At the HSE06 level, interstitial O near the interface of amorphous Al2O3 on amorphous In3GaZn2O8 (1.4 Å into the amorphous Al2O3 from interface 2, bonded to 1 Al + 2 O at charge +2, bonded to 3 Al + 1 In at charge -2) (remark: one site in one model; includes a wider rearrangement of the stack; this method missed its lab check) shows a 0/-2 CTL referenced to the VBM of amorphous In₃GaZn₂O₈ of 1.44 eV, an energy from the 0/-2 transition level up to the amorphous In₃GaZn₂O₈ CBM of 0.82 eV, a 0/-2 CTL referenced to the VBM of amorphous Al₂O₃ of 1.88 eV and an energy from the 0/-2 transition level up to the amorphous Al₂O₃ CBM of 3.55 eV.
According to TASK, C substituting for O near the a-HfO₂/a-In₃GaZn₂O₈ interface (0.5 angstroms inside the In₃GaZn₂O₈ (amorphous) from interface 1) (remark: one site in one model; the glass itself may hold the carrier; the defect moves or rebonds away from this site; includes a wider rearrangement of the stack; the same calculation in HSE06 missed its lab check) has a +6/+2 CTL referenced to the VBM of amorphous In₃GaZn₂O₈ of 1.78 eV.